Calculated properties

| formula | symmetry | case | theory | remark | result |
|---|---|---|---|---|---|
| Zn2Cd3SeTe4 | Imm2 | (010) face, 8.8 Å thick film | WC | doubtful: it includes the strain energy of another functional's geometry | γ_surf 0.34 J m⁻² |
| intermetallic Sr2Au3Zn4Sn | P-4m2 | neutral zinc-site vacancy (V_Zn) (site 2 of 3), 30 atoms/cell | DFT (r2SCAN) | - | electronic density of states near the Fermi level (within about 0.4 eV) 0.398 states/eV per atom |
| manganese iridium nitride Mn2IrN | P-6m2 | (11-20) face, 11.9 Å thick film | DFT (PBEsol) | doubtful | γ_surf 3.24 J m⁻² |
| gadolinium tritelluride (GdTe3) | - | sheet | HISS | doubtful | spin polarisation near the Fermi level 2.68 % |
| ZB gallium(III) arsenide | - | substitutional chlorine on the arsenic site (Cl_As), sublattice concentration 1/27 | DFT (r2SCAN) | doubtful | substitution energy E_sub 1.63 eV |
| beryllium mercury sulfide BeHgS2 | P-4m2 | substitutional aluminum on the beryllium site (Al_Be), sublattice concentration 1/8 | r2SCAN+SOC | doubtful: it includes the strain energy of another functional's geometry | substitution energy E_sub 0.70 eV |
| TiHf2SiO8 | I-4m2 | substitutional antimony on the titanium site (Sb_Ti), sublattice concentration 1/4 | hybrid DFT (HSE06) | doubtful: it includes the strain energy of another functional's geometry | substitution energy E_sub 8.13 eV |
| AsNbO4 | Pc | neutral oxygen-site vacancy (V_O) (site 1 of 4), 24-atom cell, μi = μi(pure element) | MS-PBEl | doubtful: it includes the strain energy of another functional's geometry | formation energy 3.77 eV |